## Ga9Ge2SiBiAs5 [Cm, monoclinic], (100) surface plane
r²SCAN results
remark: on the GaAs side of (100), O next to Ga, H to As
r2SCAN E_act for H2O_ads dissociation: 1.07 eV
energy barrier for dissociating gaseous H2O on the surface (r²SCAN): 0.40 eV
r2SCAN dissociative adsorption energy of H2O (adjacent fragments): -0.25 eV
TS energy for H2O bond scission calculated with the r2SCAN meta-GGA: 0.4 eV

## Ni16Pt16Ge6Si24BAs [P1, triclinic], (001) surface plane
r²SCAN results
remark: on the Ge3B side of (001), O next to B, H to Pt
r2SCAN E_act for H2O_ads dissociation: 0.36 eV
TS energy for H2O bond scission calculated with the r2SCAN meta-GGA: -0.26 eV
r2SCAN dissociative adsorption energy of H2O (adjacent fragments): -1.17 eV

## Sc6Rh8Pb3 [P3m1], (0001) surface
r²SCAN results
remark: on the Sc side of (0001), O next to Sc, H to Rh and Sc
r2SCAN E_act for H2O_ads dissociation: 0.06 eV
r2SCAN dissociative adsorption energy of H2O (adjacent fragments): -2.51 eV
TS energy for H2O bond scission calculated with the r2SCAN meta-GGA: -1.04 eV

## Nb3Co2Au3 intermetallic [P4/mmm, tetragonal], (001) surface plane
r²SCAN results
remark: on the second side of (001), next to Au
r2SCAN E_act for H2O_ads dissociation: 1.51 eV
energy barrier for dissociating gaseous H2O on the surface (r²SCAN): 1.26 eV
r2SCAN dissociative adsorption energy of H2O (adjacent fragments): 0.70 eV
TS energy for H2O bond scission calculated with the r2SCAN meta-GGA: 1.26 eV

## hafnium gold nitride (Hf11Au6N6) [Cmcm, orthorhombic], (010) surface plane
r²SCAN results
remark: on the Hf side of (010), O next to Hf, H to Au and Hf
r2SCAN E_act for H2O_ads dissociation: 0.27 eV
TS energy for H2O bond scission calculated with the r2SCAN meta-GGA: -0.91 eV

## copper gallium sulfide (Cu2GaS3) [Fdd2, orthorhombic], (010) surface plane
r²SCAN results
remark: on the CuGaS2 side of (010), nearest to Ga and S
r2SCAN E_act for H2O_ads dissociation: 0.82 eV
TS energy for H2O bond scission calculated with the r2SCAN meta-GGA: -0.14 eV
r2SCAN dissociative adsorption energy of H2O (adjacent fragments): -0.45 eV

## Nb6AgBi intermetallic [P4/nmm, tetragonal], (001) surface plane
r²SCAN results
remark: on (001), O nearest to Bi, H to Nb
r2SCAN E_act for H2O_ads dissociation: 2.47 eV
energy barrier for dissociating gaseous H2O on the surface (r²SCAN): 2.35 eV
TS energy for H2O bond scission calculated with the r2SCAN meta-GGA: 2.35 eV

## Th2As3S [P21/m, monoclinic], (001) surface plane
r²SCAN results
remark: on (001), O next to Th, H to As and Th
r2SCAN E_act for H2O_ads dissociation: 0.75 eV
TS energy for H2O bond scission calculated with the r2SCAN meta-GGA: -0.09 eV

## LiMgMnIn13GaAs16 [P1, triclinic], (10-1) surface plane
r²SCAN results
remark: on the InAs side of (10−1), O next to In, H to As
r2SCAN E_act for H2O_ads dissociation: 1.09 eV
energy barrier for dissociating gaseous H2O on the surface (r²SCAN): 0.30 eV
r2SCAN dissociative adsorption energy of H2O (adjacent fragments): 0.11 eV
TS energy for H2O bond scission calculated with the r2SCAN meta-GGA: 0.3 eV

## iridium germanide (Ir4Ge5) [P-4c2, tetragonal], (112) surface plane
r²SCAN results
remark: on (112), nearest to Ge and Ir
r2SCAN E_act for H2O_ads dissociation: 0.66 eV
TS energy for H2O bond scission calculated with the r2SCAN meta-GGA: -0.04 eV
r2SCAN dissociative adsorption energy of H2O (adjacent fragments): -0.78 eV

## rhodium iridium boride (RhIrB2) [C2/m, monoclinic], (001) surface plane
r²SCAN results
remark: on (001), O next to B, H to B and Rh
r2SCAN E_act for H2O_ads dissociation: 0.37 eV
TS energy for H2O bond scission calculated with the r2SCAN meta-GGA: -0.2 eV

## L12 Ni3Ge, (100) surface plane
r²SCAN results
remark: on the Ni side of (100), next to Ni
r2SCAN E_act for H2O_ads dissociation: 0.31 eV
TS energy for H2O bond scission calculated with the r2SCAN meta-GGA: -0.24 eV
r2SCAN dissociative adsorption energy of H2O (adjacent fragments): -1.32 eV